r2SCAN-D4//ωB97X-D3(BJ) gives the gas-phase dissociative electron attachment e⁻ + ZrCpBr3 → ZrCpBr2⁻ + Br (remark: not checked against measurements; a ground state's spin is unsure) a thermochemical threshold at 0 K of 2.93 eV.